C12H12N2O2S2Zn (Fdd2) | r2SCAN+rVV10 shifted to the HSE06 gap | n∞ 1.93 | ion-clamped dielectric constant 3.73 | refractive index at 589 nm 2.04 | double refraction at long wavelengths 0.344 | Δn(589 nm) 0.425 | Abbe number Vd 8.8